4H-SiC (P63mc), vanadium (V, which isn't a vacancy) on Si's site next to interstitial H, 4H polytype, charge 0, spin 1, on the quasi-cubic site of Si, about Cs symmetry, nucleus: V with 1 H at 1.74 Å and 5 C at 1.97 to 2.54 Å, part of the defect and with the most spin by DFT-HSE06 (remark: not checked against measurements) → quadrupole coupling constant e²qQ/h for ⁵¹V -4.87 MHz, η 0.44
HfSiO4 (I41/amd), vanadium (V, which isn't a vacancy) on Hf's site, charge 0, spin 1/2, about D2d symmetry, nucleus: V with 8 O at 2.05 to 2.17 Å, part of the defect and with the most spin by DD-PBE0 on HSE06 geometries (remark: not checked against measurements) → quadrupole coupling constant e²qQ/h for ⁵¹V -13.0 MHz